{"formula": "Ni5Cu7", "sg": "Cmmm", "xc": "r2SCAN", "mean Bader basin volume (Ni) [Å³]": 11.1, "mean Bader basin volume (Cu) [Å³]": 10.9}
{"formula": "C12H12CrO6", "sg": "R3", "xc": "r2SCAN+rVV10", "mean Bader basin volume (Cr) [Å³]": 9.1, "mean Bader basin volume (H) [Å³]": 5.0, "mean Bader basin volume (C) [Å³]": 9.6, "mean Bader basin volume (O) [Å³]": 18.1}
{"formula": "Ti3CoPd2", "sg": "P4/mmm", "xc": "r2SCAN", "mean Bader basin volume (Ti) [Å³]": 10.4, "mean Bader basin volume (Co) [Å³]": 16.6, "mean Bader basin volume (Pd) [Å³]": 20.7}
{"formula": "IrAuZn2", "sg": "Cmmm", "xc": "r2SCAN", "mean Bader basin volume (Ir) [Å³]": 18.9, "mean Bader basin volume (Au) [Å³]": 18.1, "mean Bader basin volume (Zn) [Å³]": 10.3}